amorphous In-Ga-Zn-O (In:Ga:Zn = 1:3:6), O atom (bonded to 1 In, 1 Ga and 2 Zn; 3.97 Å from the defect) at interstitial H (charge -1; as H on metal; nearest metals Zn at 1.6 Å, Zn at 1.8 Å, Zn at 2.6 Å, Ga at 2.9 Å and Ga at 3.4 Å) by LAK on r2SCAN geometries (remark: such values missed their lab check; a learned potential made the glass; usually not the lowest form at this charge; includes a lasting rearrangement of the glass) => quadrupole coupling C_Q of ¹⁷O 4.11 MHz